Computed values

Formula & System & Method & Remark & Defect level (+7/+5) above EV of a-In2O3 [eV] & Defect level (+5/+4) above EV of a-In2O3 [eV] \\
\hline
N_O defect near the interface between amorphous HfO2 and the amorphous In2O3 beneath it & at a depth of 5.5 Å in amorphous In2O3 from interface 1 & TASK & one site in one model; the glass itself may hold the carrier; includes a wider rearrangement of the stack; a lower state of another sort isn't counted; an unsure charge correction; the same calculation in HSE06 missed its lab check & 0.79 & 1.99 \\